Simulation summary

Compound  Space group  Case  Method  Nearest-neighbour distance of Pt at the site closest to the fault plane [Å]  Shortest interatomic distance to Pt at a site far from the fault [Å]  Defect relaxation volume away from the fault, in the bulk-like region [Å^3]
Zr  P63/mmc  Pt on Zr's site at the I2 stacking fault on (0001)  r2SCAN meta-GGA  2.967  3.058  -13.5